Calculations on a vacancy of Si in HfSiO4 (I41/amd) (charge 0, spin 1, about C1 symmetry, nucleus: O with 1 O at 1.21 Å, part of the defect and with the most spin) with PBEsol on HSE06 geometries (remark: a lower, rearranged state exists; the state is in doubt) yield an isotropic ¹⁷O hyperfine coupling a of -20.9 MHz, an axial ¹⁷O hyperfine coupling b (A∥ = a + 2b) of 45.4 MHz, a quadrupole coupling eQVzz/h of ¹⁷O of -8.97 MHz and a net spin on the atom (in its Voronoi cell) of 0.986 electrons.